Within PET-MAD-S 1.6+D3(BJ) (machine-learned potential), PtTiRb4Cl12 in #164 is found to have an E_f of -1.8 eV/atom.
Within PBE+D3(BJ), Mo2W2S7Se in #8 (uniaxially strained by +0.5% along [001]) is found to have a volume per atom of 18 Å³/atom.
Within rigid-ion Morse (force field), TiZrBa2O6 in #99 (initial space group P4mm) (remark: doubtful) is found to have a volume per atom of 14 Å³/atom.
Within PBE+U, NiSc3O6 in #36 is found to have a maximum site-projected spin moment of 2.030 Bohr magnetons.